Crystal	System	Theory	Remark	Result
aluminum nitride	Sc_Al–Vac_Al, charge -1, spin 1, about Cs symmetry, nucleus: N with 4 Al at 1.88 to 1.90 Å, 2.9 Å from the atom with the most spin, mean of 2 alike	r²SCAN on HSE06 geometries	-	quadrupolar coupling constant C_Q for nitrogen-14 -0.03 MHz; Voronoi spin population of the atom 0.037 electrons
a-In–Ga–Zn–O with cation ratio In:Ga:Zn = 4:1:1	O atom (bonded to 2 In and 1 Zn; 3.10 Å from the defect) at an O vacancy (charge 0; the missing O was bonded to 3 In and 1 Zn; nearest metals In at 1.9 Å, In at 2.2 Å, Zn at 2.5 Å, In at 2.6 Å and Ga at 3.2 Å)	r2SCAN	not checked against measurements; a learned potential made the glass; with the core hole its sign may differ	initial-state O 1s core-level binding energy shift relative to the O average in the defect-free film -0.60 eV; initial-state chemical shift of the O 1s XPS binding energy from the same atom's defect-free value 0.17 eV
Ni segregated at the Σ3 (112)[1-10] symmetric tilt grain boundary in fcc Al	most favorable interstitial site, 1 solute per 0.78 nm² of boundary	r2SCAN	this method missed its lab check; may depend on the cell's size	energy change on moving the solute from a substitutional site in bulk Al to the segregation site -0.65 eV
bare Pt(111)	reaction Et* → CH2=CH2* + H* (ligand's decomposition on a metal; following C2H6 → Et* + H), 1.07 nm² cell	RPBE//r²SCAN+rVV10	its electronic state is in doubt	activation energy 0.87 eV; ΔE‡_rev 0.89 eV
crystalline Si3Ge (P-4m2) with 3.8×10²⁰ cm⁻³ of B impurities at 1.04% Si-site occupancy	ordered-alloy host, neutral dopant superlattice, 4 Si nearest neighbors, lattice fixed at the undoped r2SCAN value, -42m site, without SOC	HSE06 on r²SCAN geometries	not checked against measurements; another form is close in energy, and other methods may prefer it	ΔE_VBM (doped minus undoped, host cores aligned) 0.066 eV; spectral weight P_Km(k) of the valence band edge state 99 %; proportion of the VBM wavefunction residing on B 1.1 %; change in CBM energy due to doping, with the host atom cores as reference 0.015 eV; fraction of spectral weight preserved at the conduction band edge 100 %; atom-projected weight of B at the conduction band edge E_C 0.0 %
otherwise H-covered diamond(001)-2×1	reaction H2O(g) → OH* + H* (dissociative adsorption) at the two atoms of one dimer (bare C and bare C), 1.01 nm² cell	r²SCAN+rVV10	-	transition-state interatomic distance of the O–C bond made in the reaction 1.83 Å; transition-state interatomic distance of the H–C bond made in the reaction 1.77 Å; R(O-H) in the transition-state geometry, bond broken 1.07 Å; lower bound on the imaginary frequency of the transition state 661 cm^-1
gaseous Si2H5	name: disilanyl radical	binary-encounter-Bethe (BEB) theory on G0W0 levels//ωB97X-D3(BJ)	not checked against measurements	electron-impact total ionization cross section (TICS) at 70 eV 9.29 Å²; electron-impact total ionization cross section (TICS) at 100 eV 8.48 Å²; electron-impact total ionization cross section (TICS) at 200 eV 6.13 Å²; electron-impact total ionization cross section (TICS) at 500 eV 3.34 Å²; electron-impact total ionization cross section (TICS) at 1000 eV 1.96 Å²
interstitial O near the interface of amorphous Al2O3 on amorphous In3GaZn2O8	3.6 Å into the amorphous Al2O3 from interface 1, bonded to 1 Al + 1 In + 1 O at charge +1, bonded to 3 Al at charge -2	HSE06	one site in one model; the glass itself may hold the carrier; its depth differs with its charge; this method missed its lab check	+1/0 trap level above the valence band edge of amorphous In3GaZn2O8 0.82 eV; CTL (+1/0) depth below the a-In3GaZn2O8 CBM 1.44 eV; +1/0 trap level above the valence band edge of amorphous Al2O3 0.82 eV; CTL (+1/0) depth below the a-Al2O3 CBM 4.61 eV
reaction Ti(N(CH3)2)2Cl2* + H* → Ti(N(CH3)2)Cl2* + HN(CH3)2* on Si/Ti-terminated C54-TiSi2(131) (axes a < b < c)	-	rev-vdW-DF2	this method missed its lab check	E_TS − E_IS, with the reactants adsorbed separately as the initial state 1.25 eV
gallium arsenide	point defect Pd_Ga, μ_tot(q = +1) = 2 μB, μ_tot(q = 0) = 3 μB	r2SCAN	the spin is unsure; such energies were too low in their lab check	vertical emission energy for recombination of a conduction band electron with the defect in charge state +1 0.83 eV; vertical defect-to-conduction-band transition energy, initial charge 0 0.94 eV; vertical photoionisation energy for hole release from charge state +1 0.13 eV
gaseous BH2(OEt)	name: ethoxyborane	G0W0@ωB97X-D3(BJ)//ωB97X-D3(BJ)	not checked against measurements	vertical ionization energy from occupied level 10 (counted from the HOMO, degenerate levels as one) 21.2 eV; vertical ionization energy from occupied level 11 (counted from the HOMO, degenerate levels as one) 24.7 eV; vertical ionization energy from occupied level 12 (counted from the HOMO, degenerate levels as one) 32.0 eV
reaction 2 Ni(iPr-amd)2(g) + 4 [Al(CH3)2Cl]2(g) → Ni2Al3(s) + 4 Al(iPr-amd)Cl2(g) + Al(CH3)3(g) + 13 CH3(g)	iPr-amd: N,N'-diisopropylacetamidinate	ωB97M-V with measured sublimation enthalpies and rev-vdW-DF2's formation energy of the solid	this method missed its lab check	change in enthalpy on reaction, ΔH, at 298 K 16.16 eV